## hexagonal MoS<sub>4</sub>Zr (P-6m2, No. 187), Ti dopant on a Zr site, substituted fraction x = 1/4
LDA results
remark: doubtful: it includes the strain energy of another functional's geometry
energy of substitution: 0.15 eV